Computed values

A (112) slab of Ir4WTa3 (No. 47) (top layer Ir4WTa3, then Ir4WTa3) was studied in r2SCAN, where its specific surface energy equals 2.69 J/m². A Ca-site vacancy in minrecordite (CaZnC2O6) was studied in r2SCAN with HSE06 band edges, where its zero-phonon line (ZPL) for electron capture at q = -1 equals 4.14 eV, its lattice reorganization energy λ (e⁻ capture, initial q = -1) equals 1.42 eV, its average phonon energy for electron capture in charge state -1 equals 94 meV, its Huang–Rhys factor (lower bound) for electron capture in the -1 charge state equals 15.2, its classical barrier for electron capture by multiphonon emission at a center of charge -1 equals 1.30 eV and its vertical emission energy for radiative electron capture by the -1 state equals 2.72 eV.